Calculated properties

GGA-PBEsol gives In$_2$SrBa$_2$As$_2$P$_2$ (Cm) a formation energy of -0.84 eV per atom.
GGA-PBEsol predicts that Ga$_2$PdLaSi (Imm2) has a bulk modulus K of 106 GPa.
optPBE-vdW predicts that AlIrMnTa (F$\bar{4}$3m) (+1.5% uniaxial strain along [111], other dimensions held) has a lowest zone-centre optic mode frequency (negative when imaginary) of 153.6 cm^-1.
vdW-DF3-opt1 gives Zn$_4$CuPt (C2/m) a cell volume per atom of 13.4 Å³ per atom.
HISS gives ordered Ca$_2$AuSb$_{0.5}$P$_{0.5}$ (P2/m) a cell volume per atom of 24.7 Å³ per atom.
HSE predicts that Al$_2$NP (R3m) has an elastic stiffness c33 of 302.9 GPa, an elastic stiffness c44 of 52.20 GPa, a Poisson's ratio (Voigt–Reuss–Hill average) of 0.275, a hardness (Vickers, empirical estimate) of 9.902 GPa, an isotropic aggregate V$_P$ of 8.774 km s⁻¹ and a transverse acoustic velocity v$_T$ in polycrystalline form of 4.891 km s⁻¹.
GGA-PBEsol gives SnGa$_2$ZnN$_4$ (I$\bar{4}$2m) (on the lattice of ZnGa2GeN4) a computed min. direct gap of 1.062 eV.
MS-B86bl predicts that NbV (Cmmm) has an average DOS within approximately ±0.2 eV of the Fermi level of 1.552 states/eV per atom and an average Fermi velocity of 4.140 10⁵ m/s.
r²SCAN gives In$_2$ScYN$_4$ (I$\bar{4}$m2) (+3% biaxial strain in the (001) plane) an E$_{strained}$ − E$_{unstrained}$ of 17.48 meV per atom and an average in-plane normal stress (+ tensile, − compressive) of 6.979 GPa.
HSE gives Ag$_4$Rh (I4/m) an elastic stiffness c33 of 141.9 GPa, an elastic stiffness c44 of 56.53 GPa, a highest Gamma-point phonon wavenumber of the calculated cell of 167.3 cm^-1, a Poisson's ratio (Voigt–Reuss–Hill average) of 0.347, an isotropic aggregate V$_P$ of 3.928 km s⁻¹ and a transverse acoustic velocity v$_T$ in polycrystalline form of 1.901 km s⁻¹.
GGA-PBEsol predicts that Ti2AlC (R-3m) (-1.5% biaxial strain in the (11-20) plane) has a lowest zone-centre optic mode frequency (negative when imaginary) of 187.0 cm^-1.
r2SCAN+rVV10 gives Hf$_3$S$_3$Se$_2$Te (P3m1) an average DOS within approximately ±0.2 eV of the Fermi level of 0.182 states/eV per atom.